Computed values

Compound, Symmetry, Method, Remark, Result
Ho5NiPb3, No. 193, GGA-PBEsol, 4f moments left out, total magnetic moment per atom 0.00 μB per atom
Sr2NiTaO6, No. 87, r²SCAN, -, bulk modulus K 168 GPa